First-principles data

Task: estimate the r2SCAN result for In3Al2GaSb6 (C2/m).
Answer: E_form 0.00 eV/atom

Q: What does PBEsol give for TiMo3C2P2 (P3m1)?
A: The elastic stiffness constant C33 is 368.8 GPa, the elastic stiffness constant C44 is 161.8 GPa, the polycrystalline Poisson's ratio ν (Hill average) is 0.299, the longitudinal sound velocity v_l (polycrystalline) is 7.358 km s⁻¹, the v_t (polycrystal) is 3.938 km s⁻¹ and the Debye temperature (elastic) is 567.6 K.

Task: estimate the PBEsol result for ordered AlP0.5As0.5 (P3m1) (under uniaxial strain of -1.5% in the [0001] direction).
Answer: cell volume per atom 21.4 Å3/atom

Q: What does HSE06 give for α′-CoFe (-2.4% (110) biaxial strain)?
A: The near-Fermi-level density of states (DOS, window half-width ≈ 0.2 eV) is 0.135 states/eV per atom, the spin polarization ratio near the Fermi energy is 63.59 %, the largest single-site spin moment (m_max) is 3.315 Bohr magnetons, the strain energy E_s is 17.12 meV per atom and the half-trace of the in-plane stress tensor (compression negative) is -10.53 GPa.
Measurements on unstrained CoFe (Pm-3m) find an ordered moment of 2.9 μB (for Fe, ordered alloy, neutron diffraction and magnetometer).

Q: What does r2SCAN give for SrAlO3 (Pm-3m)?
A: The near-Fermi-level density of states (DOS, window half-width ≈ 0.4 eV) is 0.722 states/eV per atom and the maximum zone-centre phonon frequency ω_max of the modelled cell is 715.6 1/cm.

Q: What does PET-OMat-S (machine-learned potential) give for Nb3ZnPt4 (I4/mmm)?
A: The v_t (polycrystal) is 2.352 km s⁻¹ and the Debye temperature (elastic) is 310.3 K.

Q: What does r2SCAN+D3(BJ)-ATM give for Fr2AgGaF6 (Fm-3m) (remark: doubtful)?
A: The directionally averaged hole effective mass (harmonic mean) is 2.452 m0.

Task: estimate the HSE06 result for La3Tl2 (Immm).
Answer: near-Fermi-level density of states (DOS, window half-width ≈ 0.4 eV) 0.757 states/eV per atom and maximum zone-centre phonon frequency ω_max of the modelled cell 118.9 1/cm

Q: What does r2SCAN give for RbErTe2 (R-3m) (lattice fixed to that of KErTe2)?
A: The total magnetic moment per atom is 0.72 μB per atom.

Q: What does RPA@r2SCAN give for NiRhAl2 (R3m)?
A: The E_form is -0.26 eV/atom.

Q: What does LDA give for La2PTe (P4/mmm) (remark: without LO-TO splitting)?
A: The top zone-centre optical mode is 207 1/cm.

Q: What does r2SCAN give for NaAlS2 (R3m)?
A: The E_form is -1.37 eV/atom.

Q: What does r2SCAN give for LaPt4Al3 (R-3m) (+0.75% (11-20) biaxial strain)?
A: The near-Fermi-level density of states (DOS, window half-width ≈ 0.2 eV) is 0.252 states/eV per atom, the strain energy E_s is 1.328 meV per atom and the half-trace of the in-plane stress tensor (compression negative) is 1.594 GPa.

Q: What does r2SCAN+D3(BJ) give for CsLiOsO4 (I-4) (remark: doubtful)?
A: The electron band mass is 8.09 m0.

Q: What does PBEsol give for Ag2HgO4 (I41/a)?
A: The softest optical mode frequency at q = 0 (negative if unstable) is 66.27 1/cm.

Q: What does PET-OMat-S (machine-learned potential) give for In2Ga3N5 (Imm2)?
A: The softest optical mode frequency at q = 0 (negative if unstable) is 92.46 1/cm, the Tr(κ_L)/3 at 300 K is 51.49 W/m·K and the directionally averaged lattice thermal conductivity at 300 K without isotope scattering is 55.96 W/m·K.